## TlCuCrS3 [P21/m]
DFT-r2SCAN results
magnetic moment per atom: 0.39 Bohr magnetons per atom

## monoclinic KCr5S8 [C2/m, no. 12]
DFT-r2SCAN results
magnetic moment per atom: 0.00 Bohr magnetons per atom

## GeNb3Te6 [Pnma]
r2SCAN+rVV10 results
magnetic moment per atom: 0.00 Bohr magnetons per atom

## cubic MgRh2Sb [Fm-3m, no. 225]
DFT-r2SCAN results
magnetic moment per atom: 0.21 Bohr magnetons per atom

## monoclinic NaOsO2F2 [P2_1/c, no. 14]
DFT-r2SCAN results
magnetic moment per atom: 0.00 Bohr magnetons per atom

## monoclinic MnPdO4 [P2_1/c, no. 14]
r2SCAN+U results
magnetic moment per atom: 0.00 Bohr magnetons per atom

## monoclinic Ba2ZnSi2 [C2/m, no. 12]
DFT-r2SCAN results
magnetic moment per atom: 0.03 Bohr magnetons per atom

## tetragonal Hf4VIr3 [I4/mmm, no. 139]
DFT-r2SCAN results
magnetic moment per atom: 0.12 Bohr magnetons per atom

## monoclinic Ba6Au3Ga [P2_1/m, no. 11]
DFT-r2SCAN results
magnetic moment per atom: 0.00 Bohr magnetons per atom

## rhombohedral AgBi2RuO6 [R3, no. 146]
DFT-r2SCAN results
magnetic moment per atom: 0.00 Bohr magnetons per atom

## tetragonal YMnRuP2 [I-4m2, no. 119]
DFT-r2SCAN results
magnetic moment per atom: 0.00 Bohr magnetons per atom

## tetragonal Ca2PtN2 [I4/mmm, no. 139]
DFT-r2SCAN results
magnetic moment per atom: 0.00 Bohr magnetons per atom

## tetragonal Sc2Fe5CoB2 [P4/mbm, no. 127]
DFT-r2SCAN results
magnetic moment per atom: 1.08 Bohr magnetons per atom

## monoclinic Li2MgIrO4 [P2/m, no. 10]
DFT-r2SCAN results
magnetic moment per atom: 0.12 Bohr magnetons per atom

## monoclinic Tl3NpSn2S6 [C2/m, no. 12]
r2SCAN+rVV10 results
magnetic moment per atom: 0.00 Bohr magnetons per atom

## triclinic K2Fe(SeO4)2·2H2O [P-1, no. 2]
r2SCAN+U results
magnetic moment per atom: 0.00 Bohr magnetons per atom